Simulation summary

Q: What does rev-vdW-DF2 give for the reaction Rh(CH2CHCHCH2)(Cp)* → Rh(CH2CHCHCH2)* + (Cp)* on Rh(111) precovered with 5.7 NH per nm² (in-plane cell area 1.57 nm²)?
A: The length of the breaking Rh-C bond in the transition state is 2.27 Å, the modulus of the imaginary harmonic frequency of the transition structure on a rigid slab is 95 cm-1, the net Bader charge of the adsorbate at the transition state is -0.21 e and the E_ZPE(TS) − E_ZPE(IS) is -0.02 eV.